Calculated properties

Task: estimate the PBEsol+SOC result for WNi2 (Immm).
Answer: DOS near EF (about ±0.2 eV) 0.609 states/eV per atom

Q: What does PBEsol give for Ti2Mo (P4/mmm)?
A: The DOS near EF (about ±0.2 eV) is 1.693 states/eV per atom, the Drude plasma energy ħω_p averaged over directions is 5.065 eV, the ωp (basal plane) is 5.704 eV, the Drude plasma energy ħω_p along the c axis is 3.448 eV, the direction-averaged ρλ is 6.188 10⁻¹⁶ Ω m² and the ρλ perpendicular to the c-axis is 4.853 10⁻¹⁶ Ω m².

Task: estimate the HSE06 result for V5Ni (P2/m) (+1.5% biaxial strain in the (001) plane, other dimensions held).
Answer: DOS near EF (about ±0.2 eV) 0.851 states/eV per atom, elastic strain energy 7.904 meV per atom and average in-plane stress (tensile positive) 6.343 GPa

Q: What does r2SCAN give for MgWRh2 (P4/mmm) (+4.5% biaxial strain in the (100) plane)?
A: The DOS near EF (about ±0.2 eV) is 0.659 states/eV per atom and the average in-plane stress (tensile positive) is 12.26 GPa.